Computed values

| crystal | symmetry | method | density [g/cm3] | energy above the convex hull of competing phases [meV atom⁻¹] | cohesive energy [eV/atom] |
|---|---|---|---|---|---|
| trigonal LaCaLiH6 | P3 | r²SCAN | 3.15 | 38 | 3.00 |